{"formula": "SnF4", "sg": "I4/mmm", "xc": "evGW0", "computed band gap [eV]": 8.29}
{"formula": "Ga2Ge2O7", "sg": "P2/m", "xc": "DFT-r2SCAN", "computed band gap [eV]": 2.66}